Computed values

A-type Lu<sub>2</sub>O<sub>3</sub> (P-3m1, No. 164)
functional: LDA
remark: doubtful: it includes the strain energy of another functional's geometry
formation energy: -3.88 eV/atom
experimental value: Lu2O3 (Ia-3): formation enthalpy = -1878.2 kJ/mol (298.15 K)

hexagonal HfN (P6<sub>3</sub>/mmc, No. 194)
functional: r²SCAN
remark: doubtful: it includes the strain energy of another functional's geometry
formation energy: -1.87 eV/atom
experimental value: HfN (B1, Fm-3m): formation enthalpy = -1.91 eV/atom (298 K)

trigonal Cu<sub>6</sub>GaIn<sub>3</sub>O<sub>12</sub>Sc<sub>2</sub> (P-31m, No. 162)
functional: GGA-PBEsol
formation energy: -1.62 eV/atom

monoclinic O<sub>6</sub>Si<sub>2</sub>Sn (C2, No. 5)
functional: GGA-PBE
formation energy: -2.30 eV/atom

monoclinic GePtRuSi (P2<sub>1</sub>, No. 4)
functional: PET-OMat-S (machine-learned potential)
formation energy: -0.40 eV/atom

tetragonal ordered AgI<sub>0.5</sub>Br<sub>0.5</sub> (P4/nmm, No. 129)
functional: GGA-PBE
formation energy: -0.33 eV/atom

rhombohedral AlGaLa<sub>2</sub>O<sub>6</sub> (R-3, No. 148)
functional: r²SCAN
formation energy: -3.35 eV/atom

monoclinic BiBrCdS<sub>2</sub> (C2/m, No. 12)
functional: LDA
remark: doubtful: it includes the strain energy of another functional's geometry
formation energy: -0.70 eV/atom

monoclinic HfO<sub>8</sub>Sn<sub>3</sub> (C2/m, No. 12)
functional: SCAN
remark: doubtful: it includes the strain energy of another functional's geometry
formation energy: -2.41 eV/atom

cubic C<sub>3</sub>GeSi<sub>4</sub> (P-43m, No. 215)
functional: GGA-PBEsol
formation energy: 0.25 eV/atom

Hf2ZrTiS8 (C2/m), sheet, 1 layer
functional: MACE-MPA-0+D3(BJ) (machine-learned potential)
formation energy: -1.51 eV/atom

Bi4SSeTe4 (C2/m), sheet, 1 layer
functional: PET-OMAD-S+D3(BJ) (machine-learned potential)
formation energy: -0.19 eV/atom

tetragonal CoFeMn<sub>2</sub>Ni<sub>10</sub>Pd<sub>2</sub> (I4/mmm, No. 139)
functional: GGA-PBEsol
formation energy: -0.05 eV/atom

orthorhombic IrMoO<sub>5</sub> (Amm2, No. 38)
functional: r²SCAN
remark: doubtful: it includes the strain energy of another functional's geometry
formation energy: -1.39 eV/atom

hexagonal HfRhSi (P-62m, No. 189)
functional: SCAN
remark: doubtful: it includes the strain energy of another functional's geometry
formation energy: -1.12 eV/atom

1T-IrTe<sub>2</sub>
functional: LDA
formation energy: -0.29 eV/atom

tetragonal LaNO<sub>4</sub> (I4<sub>1</sub>/amd, No. 141)
functional: GGA-PBE
formation energy: -1.40 eV/atom

CuPt-ordered InGaAs2 (R3m)
functional: PBEsol+D3
remark: doubtful: it includes the strain energy of another functional's geometry
formation energy: -0.25 eV/atom

Ga2Sb2SeSTe4 (Imm2)
functional: PET-OMat-S (machine-learned potential)
formation energy: -0.09 eV/atom

tetragonal CMoTi (I-4m2, No. 119)
functional: MACE-MPA-0 (machine-learned potential)
formation energy: -0.40 eV/atom

NaLiNb2O6 (R3)
functional: GGA-PBE
formation energy: -2.57 eV/atom

3R-WS2 (R3m)
functional: LDA
formation energy: -1.08 eV/atom
experimental value: WS2 (P63/mmc): formation enthalpy = -62 kcal/mol (298 K)

monoclinic MoRe<sub>3</sub>S<sub>5</sub>Se<sub>3</sub> (Pm, No. 6)
functional: PET-OMat-S (machine-learned potential)
remark: doubtful: it includes the strain energy of another functional's geometry
formation energy: -0.38 eV/atom

tetragonal BiCuOSe (P4/nmm, No. 129)
functional: LDA
remark: doubtful: it includes the strain energy of another functional's geometry
formation energy: -0.77 eV/atom